First-principles data

Ag₃AuCu (C2/c); vdW-DF-C09 (remark: doubtful: the k-mesh, or the interpolation on it, may be too coarse); electronic DOS in a window of about ±0.4 eV centered on the Fermi energy 0.265 states/eV per atom
Au₄Ti (I4/m), hafnium on the gold site (HfAu), 25% Hf doping; optB88-vdW; electronic DOS in a window of about ±0.4 eV centered on the Fermi energy 0.777 states/eV per atom
GaInB₂P₄ (Amm2), neutral antisite phosphorus on the gallium sublattice (PGa), 32-atom simulation cell; OFR2; computed highest occupied to lowest unoccupied eigenvalue gap 0.000 eV
(110)-oriented CoRh₈ surface (I4/mmm), 11.3 Å thick layer; r2SCAN+rVV10 (remark: not the ground state); magnetic moment 0.6 μB per atom
Sn₂ZnFeO₆ (R3), cobalt on the iron site (CoFe), sublattice concentration 1/4; r2SCAN+rVV10 (remark: doubtful: the cells may differ in a second way, such as a distortion that only some of them made, so their differences needn't come from the stated change); energy of substitution -0.5 eV
Al₂Ga₃In₃P₈ (P-4), neutral antisite gallium on the indium sublattice (GaIn) (site 2 of 2), 32-atom supercell, elemental reference states; r2SCAN+D3(BJ); ΔEf -0.3 eV
Ru₂SrGe₂ (I4/mmm), aluminum on the germanium site (AlGe), sublattice concentration 1/10; PBEsol; energy of substitution 0.7 eV
Sb₂OS₂ (Cmc2₁); HSE06; cell parameter a 3.822 angstrom; lattice constant b 16.41 angstrom; unit-cell parameter c 7.084 angstrom; D_calc 4.840 g/cm3; mean nearest-neighbour distance 2.312 angstrom; smallest interatomic separation 2.111 angstrom; vs measured: Sb2OS2 (kermesite, P-1): density = 4.6 g/cm³ (specific gravity of natural mineral)
In₅Te₆ (C2/m), neutral vacant tellurium site (VTe) (site 1 of 2), In-rich environment, 33 atoms per supercell; SevenNet-l3i5 (machine-learned potential); ΔEf 0.3 eV
Cu₂AgLiBa₂As₄ (P-4m2); HSE06; average volume per atom 21 Å³ per atom
Sn2Ge3Se2Te3 (R3m), (11-20) surface, 6.3 Å film; SCAN (remark: doubtful: it includes the strain energy of another functional's geometry); surface energy per unit area 0.4 J/m²
(010)-oriented Al₃As₂Sb surface (Pmn2₁), 12.4 Å thick layer; r2SCAN+rVV10 (remark: doubtful: it includes the strain energy of another functional's geometry); surface energy per unit area 0.8 J/m²
(110)-oriented Pt₈Ru surface (I4/mmm), 11.7 Å thick layer; vdW-DF-cx; electronic DOS in a window of about ±0.2 eV centered on the Fermi energy 1.810 states/eV per atom
(100)-oriented Al₂La₈Ge surface (C2/m), 8.8 Å thick layer; r2SCAN; workfunction 2.7 eV
(100)-oriented TiCs₂ClBr₅ surface (I4mm), 3.7 Å thick layer; LDA (remark: doubtful: it includes the strain energy of another functional's geometry); surface energy per unit area 0.2 J/m²
CrPdAgAu (Pmmm); PBEsol+DMFT; largest screened d-shell local moment in the paramagnetic phase 4.490 μ_B; max. instantaneous d moment 4.551 μ_B